r2SCAN on HSE06 geometries predicts that a Cl-on-O substitution neighboring a Nb-on-Zr substitution in monoclinic ZrO2 (P2_1/c, monoclinic) (charge +1, spin 1/2, on the O site with 3 Zr at a mean 2.09 Å, about C1 symmetry, nucleus: O with 2 Zr at 2.08 to 2.10 Å and 1 Nb at 2.11 Å, 2.11 Å from the atom with the most spin) has a ¹⁷O quadrupolar coupling constant CQ of -2.37 MHz and a net unpaired spin inside the atomic Voronoi polyhedron of 0.044 electrons. r2SCAN-D4//ωB97X-D3(BJ) gives the gas-phase reaction of RhCl(CO)2 with GeH4 giving the oxidative-addition product RhH(GeH3)Cl(CO)2 (remark: the same calculation in ωB97M-V missed its lab check on activation energies) a singlet TS enthalpy at 298 K with respect to the isolated reactants (step 2 of 2) of -73.7 kJ/mol. PBEsol on r2SCAN geometries gives Ti on Si's site (2.6 Å into the amorphous SiO2 from the electrode's outer plane; nearest its centre are Ti at 0.0 Å, O at 1.8 Å and O at 1.8 Å) in a stack of metal-insulator-metal stack (amorphous SiO2, Ru(0001) electrodes, O excess of 1.1 atoms/nm²) (remark: atoms' shifts narrowly missed their lab check; one small model of the interface) an initial-state contribution to the defect-induced Ru 3d binding-energy shift of an atom 4.1 Å from the defect's center of 0.06 eV, an initial-state O 1s core-level shift (CLS) in binding energy due to the defect for a single atom at 4.2 Å from its centre (lower in value of 2 inequivalent sites there) of -0.21 eV, a defect-induced initial-state O 1s binding-energy shift for one atom 4.2 Å from the defect center (higher-valued of 2 site types at that distance) of -0.11 eV and an initial-state contribution to the defect-induced Ru 3d binding-energy shift of an atom 4.3 Å from the defect's center of -0.03 eV. ωB97M-V/SMD//B3LYP-D4 predicts that the third transition state in the aqueous cleavage of the Si-N bond of Si(NHSiH3)(NH2)2-NH2 (a cluster model of silicon nitride) by HF with H3PO4 (3 further explicit waters, etchant at 1 mol/L, its parts already together, associative path; at this point: H transfer) has a Si(central)–N(leaving) Wiberg index of 0.45, an IAO charge on the central Si atom of 1.74 e and a q_IAO(leaving N) of -0.75 e. CCSD(T)//ωB97X-D3(BJ) predicts that the gas-phase ligand exchange PtH2(MeCp)(CH3) + AlH3 → PtH3(MeCp) + AlH2(CH3) (remark: not checked against measurements) has a molar reaction enthalpy ΔrH at T = 298 K of -63.6 kJ/mol. HSE06-D3(BJ)//r2SCAN+rVV10 predicts that the reaction H2O(g) → OH* + H* (dissociative adsorption) at two neighbouring top atoms (bare C and bare C) on otherwise H-covered diamond(111) (0.88 nm² cell) (remark: r2SCAN+rVV10 missed its lab check on barriers; a spin crossing wasn't calculated) has a backward reaction barrier of 3.82 eV. r2SCAN on HSE06 geometries predicts that an O-on-As substitution neighboring a Si-on-Ga substitution in zinc-blende GaAs (q = +1, S = 1/2, approximately C1 symmetry) (remark: this charge is never the stable one) has a N↑ − N↓ summed over all As atoms of 0.29 electrons, a N↑ − N↓ summed over all Ga atoms of 0.62 electrons, a N↑ − N↓ summed over all O atoms of 0.07 electrons and a N↑ − N↓ summed over all Si atoms of 0.01 electrons. ωB97M-V/SMD//B3LYP-D4 gives the second transition state of the Si-N bond-breaking wet-etch reaction of Si(NH2)(OH)2-NH2 (SiN_x cluster model) with aqueous H2PO4⁻ (3 further explicit waters, etchant at 1 mol/L, associative path; at this point: H transfer) a Si(central)–N(leaving) Wiberg index of 0.41, an IAO charge on the central Si atom of 1.79 e and a q_IAO(leaving N) of -0.76 e. HSE06 on r2SCAN geometries predicts that the O recoil in ZnGaInO4 (layered, ordered Ga/Zn sites, lattice constants b < a < c, 2 Ga + 2 Zn neighbours, 182 atoms, T = 0 K, PKA direction [0.08 1 0.03], 40° from the nearest bond direction, impact parameter 0.6 Å on the O atom 3.2 Å along the path, single run with E_PKA = 17.2 eV) (remark: not checked against measurements) has a stored energy of the relaxed damage of 5.89 eV. r2SCAN on HSE06 geometries gives an Al-on-Ge substitution neighboring a Si-on-Ge substitution in alpha-quartz GeO2 (P3_121, trigonal) (charge 0, spin 1/2, about C1 symmetry, nucleus: O with 1 Ge at 1.82 Å and 1 Al at 1.87 Å, with the most spin) (remark: HSE06, which gave the structure, may spread the hole too far; in a test radical the isotropic part was over 25% off the all-electron value) an a_iso(¹⁷O) of -79.5 MHz and a ¹⁷O anisotropic HFCC A_aniso (A∥ = A_iso + 2A_aniso) of -103 MHz. r2SCAN meta-GGA gives Mo substituting for Ni at the Σ3 (111)[1-10] symmetric tilt grain boundary in CsCl-type NiAl (1.76 solute atoms per nm²) (remark: not checked against measurements) an E_seg (best site, relative to the matching site in bulk NiAl, negative if bound) of -0.27 eV. r2SCAN+rVV10 gives a single nickel adatom on a bare InP(110) surface (remark: this method missed its lab check on metal adatoms; one such structure, met by chance) an adsorption energy from the free atom, once it has entered or rearranged the surface of -3.769 eV. r2SCAN meta-GGA gives InSb (F-43m) with Si on 1.56% of the In sites (2.3×10²⁰ cm⁻³) (periodic array of neutral dopants, at the undoped r2SCAN+rVV10 lattice, no spin-orbit coupling) (remark: not checked against measurements; the band is ill-defined at some k-points) a relative band velocity at EF (doped/undoped, with the dopant-array band-folding correction) of 1, an unfolded-band spectral weight at kF of 94 %, a fraction of the band's weight on silicon at the Fermi surface of 2.1 % and a pre-doping band weight on the replaced atom at EF of 0.8 %. r2SCAN+rVV10 predicts that the etch step (*N)3Si(OH) + H2O(g) + H2O(g) → (*N)2Si(OH)2 + *NH + H2O(g) (H2O breaking the Si-N back bond, with a second H2O as the proton's relay) on NH2/NH-terminated β-Si3N4(10-10) (4.5 NH2/nm², 4.5 NH/nm²) (computational cell spanning 1.32 nm² in the surface plane) has a lower limit for the imaginary reaction-coordinate frequency of the activated complex of 522 cm-1. B3LYP-D4/C-PCM with no outer waters gives aqueous-phase [Zr(H3SiO4)(OH)2(H2O)3]+ (distorted octahedral, singlet, ligand bound by 1 O, protonated at O ×3; ligand, in any protonation state: silicate) a Zr–O(ligand) distance of 2.016 Å, a Zr–O(hydroxo) bond length of 1.971 Å, a shortest Zr–Ow bond distance of 2.285 Å and a longest Zr–O(H2O) bond of 2.310 Å. r2SCAN on HSE06 geometries predicts that W on Hf's site next to a vacancy of O in monoclinic HfO2 (P21/c) (charge -1, spin 3/2, on the O site with 3 Hf at a mean 2.08 Å, about C1 symmetry, nucleus: W with 5 O at 2.02 to 2.68 Å, part of the defect and with the most spin) (remark: transition-metal guests' couplings missed their lab check; the orbital term is left out, and may be large; the isotropic part lacks core polarization; in a test radical the isotropic part was over 25% off the all-electron value) has an axial part b of the tungsten-183 hyperfine interaction (A∥ = a_iso + 2b) of 1.34 MHz. r2SCAN ΔSCF gives a Zn atom (neighbours O at 1.98, 1.99, 1.99 and 2.08 Å; H at 1.83 Å; nearest metal Zn at 2.91 Å; 1.83 Å from the defect) at interstitial H (charge -1; as H on metal; nearest metals Zn at 1.8 Å, In at 1.9 Å, In at 2.3 Å, Zn at 2.8 Å and Zn at 3.2 Å) in amorphous In-Zn-O with In:Zn = 1:2 (remark: not checked against measurements; a learned potential made the glass; usually not the lowest form at this charge; includes a lasting rearrangement of the glass; without the cell's charged background, about 0.2 eV higher per unit of positive charge) a Zn 2p core-level binding energy shift relative to the Zn average in the defect-free film of -0.10 eV. HISS gives an O-site vacancy in cubic CeO2 (total magnetic moment 0 μB for q = +2 and 1 μB for q = +1) (remark: such values missed their lab check) an energy released on relaxing charge state +2 from the equilibrium geometry of charge state +1 to its own of 1.00 eV, a SHR in charge state +2, from the geometry of charge state +1 of 17, a ħΩ (charge +2, +2/+1 configuration coordinate) of 58 meV, an energy released on relaxing charge state +1 from the equilibrium geometry of charge state +2 to its own of 0.98 eV, a SHR in charge state +1, from the geometry of charge state +2 of 18 and a ħΩ (charge +1, +2/+1 configuration coordinate) of 54 meV. DD-r2SCAN predicts that an Al-on-Si substitution neighboring a P-on-Si substitution in sinoite (Si2N2O) (lowest-energy structure taken separately for each charge) (remark: the pair may not be bound; not checked against measurements) has a (0/2-) thermodynamic transition level above the valence band edge of 6.40 eV, a pressure coefficient of the (0/-2) charge transition level with respect to the valence band edge of 47 meV/GPa and a pressure dependence of the (0/-2) level depth below EC, d(EC − ET)/dP of 17 meV/GPa. DFT-LDA gives Ca-Nb co-doped wurtzite GaN with 8.33% Ca and 4.17% Nb on the cation sites (zero stress, one Ga42Ca4Nb2N48 special quasirandom structure (SQS)) (remark: not checked against measurements) a static dielectric constant in the c-plane, strain-clamped of 10.62 and an ε33^S (static) of 11.87. LAK on r2SCAN geometries gives an O atom (bonded to 2 In, 1 Ga and 1 Zn; 2.52 Å from the defect) at an O vacancy with one H 3.6 Å away (charge -1; as H on metal; the missing O was bonded to 2 In, 1 Ga and 1 Zn; the metals nearest to the vacant site are Zn at 1.8 Å, In at 1.8 Å, Zn at 2.5 Å, In at 2.7 Å and In at 3.5 Å) in amorphous In-Ga-Zn oxide (In:Ga:Zn = 4:1:1) (remark: such values missed their lab check; a learned potential made the glass; it may ionize in a larger cell; metals trap two of the electrons, and in HSE06 such forms are almost never as stable as charge +1; the sign means little, as η is near 1) a C_Q(¹⁷O) of 2.69 MHz. HSE06 ΔSCF on r2SCAN+rVV10 geometries predicts that a surface O atom (bonded to 4 La; 1.0 Å below the adsorbate-free surface's top heavy atom) beside reacted acetylacetone (enol) (split into C5H7O2 (on La) and H (on O)) on adsorbate-free hexagonal La2O3(0001) (0.83 nm⁻² coverage) (remark: its lab check passed, but had no case like this; the substrate's O line converged slowly; other products may be lower; a little less sure, as it converged slowly) has an EB(O 1s) − EB(substrate O 1s) of -0.12 eV. HSE06-D3(BJ)//r2SCAN+rVV10 with a ωB97M-V cluster correction predicts that the etch step (*O)SiF3 + HCl(g) → *OH + SiClF3(g) (HCl breaking the last Si-O back bond; once the site has reacted with 2 HF) on (101) α-cristobalite SiO2 bearing 4.9 NH2 groups per nm² (computational cell spanning 1.63 nm² in the surface plane) (remark: r2SCAN+rVV10 missed its lab check on barriers; a higher saddle may lie on the way; a proton is already shared or passed in the adsorbed state; the surface is metastable, as it has a lower form) has a ΔE‡ relative to the adsorbed reactants of 1.85 eV. optB88-vdW//rev-vdW-DF2 predicts that adsorbed MoO3 on the (111) surface of molybdenum (1.2 nm² of surface per periodic cell) (remark: not checked against measurements; at best metastable in rev-vdW-DF2) has an adsorption energy per adsorbate averaged over the adlayer, 5.0 per square nanometre, negative if bound of -6.07 eV.